Simulation summary

| Crystal | Space group | Case | Method | Remark | Result | observed |
|---|---|---|---|---|---|---|
| monoclinic As₂Ba₂Se₅ | P2₁ | neutral As vacancy (site 1 of 4), 36-atom supercell | DFT-LDA | doubtful: the moment doesn't fit the electron count, so bands are partly filled on this k-mesh | net spin moment of the cell 0.621 μB; largest spin moment on one atom 0.143 μB | - |
| YSc2InN4 | I-4m2 | - | GGA-PBE | - | lattice constant a 4.680 Å; lattice constant c 9.334 Å | - |
| Ca2PtZn | Amm2 | - | PET-OMat-S (machine-learned potential) | without LO-TO splitting | highest zone-center phonon 202 cm-1 | - |
| cubic ordered Ba₀.₅Sr₀.₅Zr₀.₅Ti₀.₅O₃ | F-43m | - | PW91 | - | electron effective mass 0.59 m_e | - |
| orthorhombic IrSSb(100) slab | Pmn2₁ | 5.8-Å-thick slab | GGA-PBE | - | work function 4.96 eV | - |
| copper | - | (0001) film, around 13 angstroms thick, outermost copper swapped out for palladium | GGA-PBE | - | mean distance to the nearest neighbour 2.567 Å; height between the outermost atoms 10.70 Å; distance from a replaced site to the nearest atom of the rest of the film 2.670 Å | - |
| CdZnSnGeO6 | R3 | neutral Sn interstitial, 40-atom cell, from the pure elements | DFT-LDA | doubtful: it includes the strain energy of another functional's geometry | formation energy 1.38 eV | - |
| ZrTiN | Cmmm | neutral Zr vacancy, 24-atom cell | GGA-PBEsol | - | mean outward shift of the defect site's first shell of neighbours 0.033 Å; largest shift of a host atom 0.074 Å | - |
| kyanite (Al2SiO5) | P-1 | Ge substituting for Al (site 3 of 4), 1 in 8 | r2SCAN meta-GGA | - | substitution energy 6.82 eV | - |
| hexagonal MnO₃Sc | - | Zr atom occupying a Sc lattice site (site 1 of 2), 1 of 6 replaced | DFT-LDA | - | density of states within about 0.4 eV of the Fermi level 0.243 states/eV per atom; spin polarisation near the Fermi level -8.18 %; net spin moment of the cell 22.41 μB; largest spin moment on one atom 3.427 μB | - |
| orthorhombic TaV₂W₃(010) slab | Cmmm | 8.9-Å-thick slab | DFT-LDA | - | density of states within about 0.2 eV of the Fermi level 0.829 states/eV per atom | - |
| tetragonal CaF₄Mn | I4/mcm | Ba atom occupying a Ca lattice site, 1 of 4 replaced | r2SCAN meta-GGA | doubtful: it includes the strain energy of another functional's geometry | substitution energy 0.54 eV | - |
| rhombohedral Al₂NP(11-20) slab | R3m | 5.2-Å-thick slab | GGA-PBE | doubtful: it includes the strain energy of another functional's geometry | surface energy 0.74 J/m2 | - |
| trigonal MoSSe | P3m1 | sheet, N = 2 layers | r2SCAN+rVV10 | - | ionization potential 5.99 eV | - |
| monoclinic CdGeS₃Se₃Sn₄ | P2/m | - | PET-OMat-S (machine-learned potential) | - | bulk modulus 52 GPa | - |
| cubic LiPtSc₂ | Fm-3m | Y atom occupying a Sc lattice site, 1 of 16 replaced | GGA-PBEsol | - | substitution energy 0.29 eV | - |
| OPb₂S | - | sheet | GGA-PBEsol | doubtful: it includes the strain energy of another functional's geometry | energy of mixing from PbO and PbS as such sheets 280.0 meV/atom | - |
| AgInSn | P3m1 | - | PET-OMat-S (machine-learned potential) | doubtful: it relaxed to a cell whose proportions differ from the given one's by over 8% | volume 24.1 Å³/atom | - |
| tetragonal ordered In₀.₆Ga₀.₄P(100) slab | I-4m2 | 4.1-Å-thick slab | GGA-PBE | - | electron affinity 3.94 eV | - |
| Sc2ZnO4 | R3m | Ti substituting for Sc (6-fold site), 1 in 8 | GGA-PBEsol | doubtful: the moment doesn't fit the electron count, so bands are partly filled on this k-mesh | theoretical widest gap near the Fermi level 2.904 eV; theoretical gap between filled and empty levels 0.000 eV | - |
| rhombohedral CrGeTe₃ | R-3 | - | rev-vdW-DF2 | - | lattice constant a 6.889 Å; lattice constant c 20.32 Å; density 6.054 g/cm³; mean distance to the nearest neighbour 2.610 Å; mean spacing of the layers 6.773 Å | a = 6.83, c = 20.569 Å (trigonal), density 6.091 g/cm³ (trigonal, 293 K, calculated from X-ray cell) |
| hexagonal niobium(IV) selenide | P6₃/mmc | sheet, 1-layer | r2SCAN+rVV10 | - | formation energy -0.89 eV/atom | - |
| WC-type tantalum(III) nitride | - | neutral N vacancy, 36-atom supercell | GGA-PBE | doubtful | density of states within about 0.4 eV of the Fermi level 0.168 states/eV per atom | - |
| monoclinic BiGe₂SbSe₄Te | Cm | - | PBE+rVV10L | doubtful: it includes the strain energy of another functional's geometry | energy of mixing from Ge2BiSbTe5 and Ge2BiSbSe5 in the Cm structure -0.825 meV/atom | - |